Calculations on rhombohedral Ni$_{15}$O$_{16}$ (R$\bar{3}$m, rhombohedral) with RPBE (remark: on (10−14)) yield a double-layer capacitance (RPBE) of 12.2 μF/cm² and a DFT-RPBE potential of zero charge (pzc) of -0.24 V.